DFT results

Pt5InP (P4/mmm), (001) surface, another cut | DFT (r2SCAN) | E_surf: 1.56 J/m²
CsLa2H2S2 (R-3m), (0001) surface, another cut | DFT (r2SCAN) | E_surf: 0.72 J/m²
RbNaO (P4/nmm) | r²SCAN+rVV10 | volume per atom: 17.4 A^3/atom
Ti3Ge (P-62m) | DFT (r2SCAN) | site magnetic moment (max.): 0.85 Bohr magnetons | volume magnetization μ0M: 0.00 T | abs(P(EF)): 0.0 % | ferromagnetic stabilization energy relative to the lowest competing magnetic order: -38 meV per magnetic atom
BiCd2O2(PO4) (P2_12_12_1) | DFT (r2SCAN) | density ρ: 6.57 g/cm^3 | energy relative to competing phases: -17 meV per atom | E_coh per atom: 4.28 eV/atom
OsAl12 (100) (Im-3) | DFT (r2SCAN) | work function Φ: 4.04 eV
Nd3Cu4Ge4 (Immm) | DFT (r2SCAN) | volume per atom: 18.8 A^3/atom
antiperovskite Ni3ZnC | r²SCAN+rVV10 | volume per atom: 10.3 A^3/atom
Ru2ZnSi2 (I4/mmm) | DFT (r2SCAN) | E_form: -0.55 eV/atom
Ca6Sn2ON (Fm-3m), (110) surface | DFT (r2SCAN) | work function Φ: 2.72 eV
pyrochlore-type Sc2Si2O7 | DFT (r2SCAN) | density ρ: 4.28 g/cm^3 | energy relative to competing phases: 68 meV per atom | E_coh per atom: 6.76 eV/atom; vs measured: density = 4.28 g/cm³ (pyrochlore)
Li2Ca3Rh7 (01-18) (R-3m) | DFT (r2SCAN) | E_surf: 1.33 J/m²
LaFe2Si2 (101) (I4/mmm) | PET-MAD (on structures that it relaxed, not DFT) | energy barrier for dissociating gaseous N2 on the surface from a machine learning force field (MLFF), with structures optimised by the same model: 0.00 eV | N2 dissociation barrier from the adsorbed state, with energies and relaxed structures from a machine-learned interatomic potential: 1.30 eV
Ta2CS (P6_3/mmc) | r²SCAN+rVV10 | E_form: -0.84 eV/atom
ScInS3 (I4_1/amd) | DFT (r2SCAN) | density ρ: 3.63 g/cm^3 | energy relative to competing phases: 29 meV per atom | E_coh per atom: 4.51 eV/atom
SiGe alloy (Ge fraction: 37%, dopant: Ga, doping level: 10^19.4/cm³, growth temperature: 750 °C) | HSE (25% exact exchange in Si, 33% in Ge) defect energies with mass action (remark: an upper limit) | log10 of the compensating charge density in e/cm³: 12
Ac2SbO2 (Cmce) | hybrid DFT (HSE06) | calculated direct band gap: 1.34 eV
NaLaSiSe4 (P2_12_12_1) | r²SCAN+rVV10 | density ρ: 4.28 g/cm^3 | energy relative to competing phases: 29 meV per atom | E_coh per atom: 4.38 eV/atom
γ′-Ni3Al (Pm-3m) | DFT (PBE) | volume per atom: 11.3 A^3/atom
Sr2Pd6Tl (C2/m), (100) surface | DFT (r2SCAN) | E_surf: 1.01 J/m²
NaYMgCl6 (R3) | r²SCAN+rVV10 | E_form: -2.41 eV/atom
C15 NaPt2 (Fd-3m) | DFT (r2SCAN) | density ρ: 12.98 g/cm^3 | energy relative to competing phases: -195 meV per atom | E_coh per atom: 4.58 eV/atom | D(EF): 0.35 per eV per atom
TlO(NO3) (Pcca) | hybrid DFT (HSE06) | calculated bandgap energy: 1.40 eV
LuTa7Ru2 (P4/mmm), non-spin-polarized | DFT (r2SCAN) | density ρ: 15.51 g/cm^3 | E_coh per atom: 7.51 eV/atom | D(EF): 0.873 per eV per atom
+1.3% strained Rh(111) at 100 Pa and 100 °C | Our DFT code (PBE) | E_exch with layer 2 (minimum): 0.00 eV | O + H reaction barrier: 1.11 eV | barrier height for OH + H: 0.83 eV | common logarithm of the cleaning duration in seconds: 0.92
Cs2PdBr4 (I4/mmm) | hybrid DFT (HSE06) | calculated bandgap energy: 2.86 eV
TlPbErO3 (Pnma) | DFT (r2SCAN) (remark: 4f moments left out) | magnetic moment: 0.00 Bohr magnetons per atom
KN3 (R-3m) | r²SCAN+rVV10 | magnetic moment: 0.00 Bohr magnetons per atom
Ir2Si (011) (Pnma) | DFT (r2SCAN) | E_surf: 2.33 J/m²
ZrTe5 (Cmcm) | r²SCAN+rVV10 | volume per atom: 33.9 A^3/atom
CdSO4 (I-4) | DFT (r2SCAN) | E_form: -1.45 eV/atom; vs measured: CdSO4 (Pmn21): formation enthalpy = -926.17 kJ/mol (298 K)
beryllium-doped GaSb with a dopant concentration of 10^19.55 cm⁻³, grown at 700 °C and anion share 0.7 | VASP (PBEsol) | log10 hole carrier concentration (cm-3): 19.63 | log₁₀(solubility/cm⁻³): 20.46 | supersaturation expressed as a chemical potential difference: -0.453 eV